Relaxed structures from a DFT study of a Ga dangling bond (backed by three As) near the interface of Al2O3 on In0.5Ga0.5As(110)

They can include metastable forms and reference structures, such as a clean host or a free molecule. Learned potentials proposed many of the starting structures, and made any amorphous part.

A reaction's end (Al60As54Ga30H5In24O91, net moment 1 μB), relaxed in HSE06:
264
Lattice="11.849 0 0 0 12.4576 0 0.4713 -0.3127 30.4117" pbc="T T T"
As 1.686 8.205 0.19
As 7.348 8.364 0.171
As 1.532 4.048 0.293
As 1.615 12.402 0.342
As 7.692 4.311 0.523
Ga 9.191 2.25 0.665
Ga 8.847 6.535 0.656
Ga 8.914 10.161 0.664
As 7.843 -0.005 0.755
Ga 2.898 6.084 0.767
Ga 2.757 10.296 0.908
Ga 2.703 2.028 1.016
H 8.719 0.087 1.992
In 0.249 8.245 2.444
In 0.152 4.139 2.531
In 6.075 8.267 2.465
In 0.126 12.4 2.516
In 6.06 4.189 2.581
As 10.402 6.241 2.562
As 10.433 10.272 2.604
In 5.965 12.405 2.607
As 4.48 2.088 2.679
As 4.441 6.218 2.674
As 4.441 10.307 2.664
As 10.457 2.062 2.778
As 1.706 -0.029 4.64
As 1.711 8.273 4.633
As 7.622 8.267 4.601
Ga 9.004 10.335 4.649
As 7.61 -0.044 4.674
Ga 3.069 2.063 4.739
As 7.654 4.126 4.66
As 1.714 4.154 4.655
Ga 3.094 6.217 4.733
Ga 9.02 6.215 4.652
Ga 3.065 10.353 4.727
Ga 8.997 2.031 4.756
In 0.116 -0.029 6.718
In 0.108 4.117 6.725
In 6.056 4.122 6.742
As 10.366 6.192 6.733
In 6.055 8.268 6.708
In 11.944 8.275 6.693
As 10.363 10.357 6.716
In 6.049 -0.033 6.773
As 4.454 2.047 6.789
As 10.37 2.039 6.806
As 4.463 6.196 6.771
As 4.461 10.344 6.754
As 1.703 -0.036 8.802
Ga 3.061 2.049 8.848
As 1.691 4.12 8.816
As 7.639 4.112 8.832
Ga 3.057 6.198 8.802
Ga 9.007 6.19 8.816
As 1.687 8.273 8.775
As 7.65 8.269 8.788
Ga 3.066 10.342 8.791
Ga 9.001 10.357 8.786
As 7.634 -0.028 8.852
Ga 9.009 2.041 8.865
As 4.452 6.185 10.834
As 4.471 10.335 10.815
In 6.023 -0.022 10.921
In 11.964 -0.037 10.885
As 4.429 2.039 10.923
As 10.364 2.039 10.932
In 6.034 4.106 10.901
In 11.968 4.104 10.914
As 10.374 6.183 10.897
In 6.046 8.252 10.858
In 11.958 8.275 10.867
As 10.353 10.349 10.85
As 1.743 -0.076 12.944
Ga 3.098 6.19 12.88
As 1.741 8.272 12.912
Ga 3.148 10.334 12.879
Ga 8.9 10.367 12.855
As 7.567 -0.003 13.027
Ga 3.101 2.012 13.027
Ga 8.961 2.041 12.979
As 1.757 4.105 12.967
As 7.587 4.121 13.012
Ga 8.982 6.181 12.957
As 7.601 8.241 12.961
In 11.838 -0.105 14.879
In 11.931 8.332 14.937
As 10.26 10.3 14.861
As 4.567 10.397 14.895
As 10.452 2.062 14.96
In 12.032 4.114 15.041
As 4.365 6.175 14.989
As 10.425 6.18 14.988
In 5.991 8.224 15.045
In 5.974 4.095 15.105
As 4.443 2.001 15.163
In 6.222 -0.001 15.323
Ga 2.591 6.455 16.694
Ga 2.997 10.296 16.745
As 1.601 -0.095 16.924
Ga 8.929 10.284 16.934
Ga 2.788 2.026 17.023
As 7.885 3.874 16.955
Ga 9.01 6.052 16.996
As 1.349 8.477 17.15
Ga 9.521 1.834 17.236
As 7.571 8.09 17.161
As 1.476 4.249 17.331
As 7.812 0.004 17.447
H 3.94 10.394 18.02
H 7.135 3.986 18.265
O 3.578 6.628 18.323
O 10.333 9.971 18.294
O 10.753 2.776 18.435
O 9.959 5.526 18.832
O 3.387 1.439 18.895
Al 11.294 4.384 19.047
O 10.448 0.439 19.078
O 4.978 4.045 19.127
Al 10.991 11.318 19.215
Al 2.092 0.126 19.286
Al 3.79 5.268 19.389
Al 3.864 7.835 19.566
Al 7.044 8.436 19.601
O 5.166 9.013 19.573
Al 9.742 9.088 19.729
O 8.054 9.861 19.691
O 0.8 11.157 19.733
O 8.765 7.646 19.854
Al 11.137 1.79 19.952
Al 4.018 2.665 19.986
O 6.27 11.547 20.063
O 2.784 4.068 20.227
Al 8.999 6.014 20.235
O 1.086 1.345 20.262
O 2.304 8.355 20.345
Al 4.858 10.598 20.324
O 3.203 11.268 20.257
O 5.929 2.279 20.406
Al 6.24 3.995 20.378
O 0.73 5.701 20.424
O 7.347 5.367 20.516
O 4.529 6.482 20.502
Al 1.895 10.093 20.537
Al 6.314 0.656 20.75
O 10.912 3.592 20.709
O 11.281 8.514 20.68
O 10.076 10.711 20.774
Al 8.109 11.188 20.765
Al 0.796 7.384 20.897
O 8.038 0.511 21.121
O 6.705 7.93 21.372
Al 1.667 4.606 21.482
Al 5.946 6.304 21.573
O 10.648 1.203 21.701
O 3.538 2.116 21.663
Al 1.843 1.772 21.781
O 5.46 4.482 21.904
O 9.82 5.92 21.857
Al 11.183 9.926 21.983
O 5.239 0.39 22.067
O 4.989 10.165 22.096
Al 8.99 1.409 22.244
Al 10.198 4.184 22.223
O 1.192 9.939 22.151
O 7.767 10.468 22.394
O 1.133 3.192 22.501
Al 6.469 9.238 22.527
O 8.717 3.144 22.618
O 2.634 5.419 22.711
O 0.575 7.068 22.711
O 1.396 0.495 22.954
Al 4.816 1.942 22.981
Al 10.634 7.136 22.986
Al 11.446 0.413 23.058
O 5.211 6.571 23.142
O 10.427 8.862 23.194
Al 4.765 11.585 23.226
Al 4.341 5.003 23.316
O 11.043 11.226 23.301
O 8.936 0.426 23.716
O 11.126 4.369 23.695
Al 1.973 9.637 23.708
O 2.901 8.153 23.815
O 6.44 1.939 23.882
Al 1.967 6.599 23.892
Al 7.962 11.371 23.945
O 4.266 3.388 24.016
O 4.082 0.718 24.149
Al 7.554 3.288 24.133
O 3.215 10.871 24.107
O 6.156 8.706 24.157
O 6.262 11.669 24.182
Al 0.457 2.977 24.267
O 11.167 1.551 24.365
Al 4.546 7.628 24.364
Al 2.338 0.556 24.469
O 10.122 6.676 24.601
Al 10.727 10.029 24.608
O 6.806 4.688 24.736
O 2.053 2.228 24.94
O 3.637 5.995 24.884
O 0.693 9.649 24.893
O 8.888 10.273 24.953
Al 9.486 1.283 25.23
Al 11.241 5.315 25.236
Al 6.001 0.639 25.279
O 8.8 2.925 25.35
O 0.928 6.363 25.373
Al 3.691 2.749 25.544
O 12.096 3.828 25.817
Al 6.566 8.47 25.874
Al 3.342 11.02 25.939
O 2.096 -0.198 26.025
O 7.714 0.471 25.965
O 7.523 6.963 26.066
Al 9.277 6.984 26.135
O 4.845 8.111 26.087
O 5.013 1.794 26.331
O 4.944 11.471 26.288
Al 6.825 5.287 26.351
O 10.797 10.293 26.404
Al 3.782 5.593 26.594
O 3.014 3.966 26.711
O 10.225 5.625 26.744
O 2.569 9.645 26.719
Al 0.706 9.866 26.737
Al 8.974 10.061 26.767
O 10.069 1.423 26.873
O 7.132 9.786 26.887
Al 1.196 6.76 27.127
Al 8.997 3.025 27.16
Al 1.323 3.62 27.193
O 5.353 5.506 27.195
O 9.452 8.332 27.24
O 2.915 6.93 27.415
O 7.732 4.289 27.514
Al 3.761 8.538 27.454
O 12.167 8.214 27.557
Al 7.952 0.321 27.733
Al 5.77 10.727 27.664
Al 1.773 0.284 27.823
O 0.957 1.956 27.784
O 0.768 5.214 27.935
O 0.664 11.292 27.902
O 9.069 11.418 27.929
Al 4.967 1.219 28.081
O 6.286 -0.122 28.282
O 3.402 0.565 28.265
Al 11.091 1.798 28.271
O 8.058 1.97 28.297
O 10.414 3.48 28.292
Al 10.876 5.17 28.338
O 4.754 9.552 28.42
Al 10.664 8.204 28.582
Al 10.815 11.351 28.591
Al 7.026 3.289 28.915
H 5.038 5.538 28.864
O 5.436 2.632 28.989
O 10.946 0.461 29.314
O 10.506 6.57 29.325
O 10.589 9.756 29.425
H 4.73 4.2 29.581
O 4.772 5.173 29.743

A reaction's end (Al60As54Ga30H5In24O91, net moment 1 μB), relaxed in HSE06:
264
Lattice="11.849 0 0 0 12.4576 0 0.4713 -0.3127 30.4117" pbc="T T T"
As 1.794 4.391 0.032
As 7.376 8.487 0.173
As 1.463 8.585 0.182
As 1.679 0.263 0.281
As 7.262 4.803 0.326
Ga 2.993 6.67 0.383
Ga 9.246 1.84 0.492
Ga 8.903 6.694 0.621
Ga 8.967 10.176 0.717
Ga 2.918 2.356 0.769
Ga 2.75 10.569 0.761
As 7.729 12.361 0.753
H 8.605 0.085 1.993
In 0.307 4.3 2.251
In 6.089 8.411 2.449
In 0.235 0.091 2.474
As 10.443 6.321 2.497
As 4.388 6.427 2.488
In 0.218 8.402 2.476
As 10.547 2.212 2.596
As 4.489 2.251 2.63
In 5.991 4.372 2.594
As 4.409 10.437 2.571
As 10.47 10.457 2.626
In 5.902 0.081 2.666
As 1.707 4.279 4.519
As 1.744 0.092 4.623
As 7.633 0.105 4.646
Ga 9.041 2.174 4.606
As 7.676 4.263 4.586
Ga 9.054 6.337 4.594
Ga 3.094 6.35 4.595
As 1.715 8.398 4.62
As 7.66 8.401 4.561
Ga 9.02 10.482 4.638
Ga 3.071 2.202 4.679
Ga 3.087 10.464 4.668
In 0.136 4.232 6.629
In 0.132 0.085 6.686
As 4.463 2.165 6.733
As 10.384 2.158 6.691
In 6.079 4.23 6.688
As 4.472 6.297 6.659
As 10.384 6.301 6.686
In 0.11 8.387 6.683
In 6.082 8.362 6.667
As 4.494 10.447 6.694
As 10.379 10.471 6.702
In 6.064 0.09 6.75
As 1.707 4.209 8.74
Ga 3.086 6.281 8.726
As 1.718 8.361 8.746
Ga 3.097 10.433 8.742
As 1.724 0.054 8.767
As 7.654 0.065 8.821
Ga 3.083 2.14 8.807
Ga 9.031 2.135 8.784
As 7.657 4.203 8.78
Ga 9.03 6.278 8.782
As 7.665 8.353 8.758
Ga 9.017 10.444 8.771
As 4.466 6.248 10.781
In 6.064 8.315 10.835
In 11.988 8.342 10.847
As 4.493 10.406 10.774
As 10.375 10.413 10.833
In 6.048 0.049 10.901
In 11.989 0.03 10.86
As 4.445 2.108 10.892
As 10.388 2.109 10.862
In 6.056 4.174 10.863
In 11.996 4.173 10.86
As 10.399 6.251 10.864
Ga 3.117 6.235 12.848
Ga 3.171 10.385 12.848
As 1.754 -0.031 12.929
Ga 8.993 2.087 12.931
As 1.77 4.149 12.93
Ga 9.013 6.229 12.941
As 1.763 8.321 12.895
As 7.622 8.282 12.94
Ga 8.93 10.407 12.853
As 7.598 0.043 13.004
Ga 3.118 2.056 13.01
As 7.616 4.166 12.972
In 11.855 -0.083 14.885
As 10.464 2.087 14.933
In 11.971 8.365 14.947
As 10.275 10.319 14.875
As 4.606 10.426 14.853
In 12.051 4.135 15.02
As 4.386 6.193 14.962
As 10.452 6.213 14.985
In 6.016 8.242 15.033
In 5.995 4.111 15.064
As 4.457 2.019 15.152
In 6.256 0.029 15.309
Ga 2.623 6.433 16.698
Ga 3.071 10.32 16.733
As 1.623 -0.111 16.925
As 7.888 3.892 16.933
Ga 2.801 2.01 17.034
Ga 9.021 6.06 16.992
Ga 8.933 10.277 16.959
As 1.429 8.493 17.144
Ga 9.523 1.864 17.219
As 7.568 8.089 17.174
As 1.482 4.233 17.317
As 7.827 0.016 17.452
H 4.046 10.459 17.978
H 7.098 4.021 18.214
O 3.587 6.566 18.345
O 10.319 9.929 18.326
O 10.777 2.739 18.442
O 3.387 1.392 18.91
O 9.958 5.487 18.854
O 10.445 0.39 19.118
Al 11.303 4.355 19.082
O 4.987 3.984 19.172
Al 2.087 0.072 19.303
Al 10.97 11.267 19.268
Al 3.797 5.209 19.419
Al 3.845 7.774 19.598
Al 7.021 8.386 19.642
O 5.141 8.957 19.601
O 8.039 9.808 19.709
Al 9.722 9.031 19.754
O 0.788 11.101 19.752
O 8.735 7.59 19.882
Al 11.142 1.741 19.97
Al 4.009 2.607 20.017
O 6.257 11.486 20.096
O 2.776 4.011 20.24
O 1.09 1.287 20.29
Al 8.983 5.955 20.256
O 3.186 11.197 20.265
Al 6.23 3.941 20.445
O 0.704 5.618 20.426
O 2.275 8.286 20.362
Al 4.841 10.541 20.365
O 5.923 2.223 20.472
O 7.337 5.307 20.549
O 4.511 6.429 20.539
Al 1.873 10.029 20.565
O 10.906 3.524 20.725
O 11.261 8.448 20.702
Al 6.296 0.591 20.799
O 10.059 10.641 20.817
Al 8.08 11.111 20.811
Al 0.771 7.307 20.91
O 8.023 0.432 21.155
O 6.678 7.878 21.418
Al 1.655 4.53 21.503
Al 5.912 6.259 21.636
O 10.655 1.138 21.729
O 3.527 2.057 21.688
Al 1.838 1.692 21.824
O 9.815 5.85 21.872
O 5.442 4.447 21.952
Al 11.173 9.852 22.024
O 5.2 0.31 22.095
O 4.953 10.099 22.137
Al 10.184 4.111 22.238
O 1.186 9.87 22.189
Al 8.993 1.335 22.257
O 7.74 10.374 22.43
O 1.128 3.118 22.534
O 8.704 3.069 22.619
Al 6.417 9.163 22.599
O 2.617 5.359 22.722
O 0.555 6.991 22.711
O 1.399 0.404 22.988
Al 4.796 1.876 23.009
Al 10.618 7.065 23.012
Al 11.448 0.338 23.086
O 5.173 6.539 23.204
O 10.436 8.791 23.247
O 11.037 11.155 23.335
Al 4.745 11.514 23.278
Al 4.317 4.951 23.367
O 8.923 0.355 23.728
O 11.102 4.269 23.716
Al 1.963 9.58 23.761
O 6.424 1.875 23.889
Al 1.94 6.53 23.906
O 2.871 8.088 23.884
O 4.235 3.32 24.041
Al 7.956 11.3 23.962
Al 7.544 3.22 24.129
O 4.087 0.652 24.194
O 6.084 8.665 24.244
O 3.194 10.817 24.187
O 6.261 11.603 24.196
Al 0.453 2.882 24.306
O 11.152 1.464 24.399
Al 2.346 0.408 24.52
Al 4.5 7.554 24.486
O 10.065 6.584 24.607
O 6.814 4.642 24.693
Al 10.738 9.974 24.66
O 3.599 5.908 24.913
O 2.033 2.098 24.97
O 0.697 9.605 24.957
O 8.892 10.226 24.984
Al 9.462 1.213 25.237
Al 11.185 5.216 25.246
Al 5.966 0.564 25.297
O 0.845 6.284 25.338
O 8.793 2.861 25.354
Al 3.66 2.664 25.564
O 12.063 3.738 25.854
O 7.702 0.43 25.975
Al 6.521 8.412 25.954
O 7.48 6.9 26.097
Al 9.231 6.924 26.138
Al 3.34 10.879 26.082
O 2.072 12.133 26.087
O 4.831 8.014 26.242
Al 6.775 5.219 26.315
O 4.947 11.439 26.292
O 5.019 1.751 26.352
O 10.793 10.256 26.455
Al 3.731 5.498 26.633
O 2.966 3.873 26.719
O 10.145 5.539 26.749
Al 0.725 9.834 26.814
Al 8.963 10.022 26.791
O 10.039 1.355 26.892
O 2.561 9.542 26.906
O 7.125 9.744 26.927
Al 1.124 6.723 27.067
Al 8.963 2.984 27.163
Al 1.297 3.592 27.247
O 5.314 5.33 27.181
O 9.421 8.281 27.24
O 2.807 6.826 27.338
O 7.679 4.209 27.47
O 12.113 8.166 27.56
Al 7.934 0.296 27.735
Al 5.767 10.704 27.684
O 0.937 1.906 27.826
Al 3.843 8.302 27.821
Al 1.768 0.236 27.857
O 0.684 5.193 27.914
O 0.583 11.324 27.985
O 9.054 11.399 27.956
Al 4.962 1.131 28.077
O 3.411 0.466 28.231
Al 11.078 1.779 28.231
O 6.297 -0.161 28.294
O 8.04 1.94 28.33
O 10.376 3.432 28.331
Al 10.818 5.137 28.338
O 4.705 9.664 28.508
Al 10.636 8.198 28.578
Al 10.756 11.355 28.642
Al 6.904 3.229 28.833
H 5.013 6.358 28.787
O 5.391 2.475 29.075
O 4.487 7.035 29.245
O 10.475 6.557 29.32
O 10.796 0.534 29.416
O 10.57 9.751 29.443
H 6.686 5.546 30.395
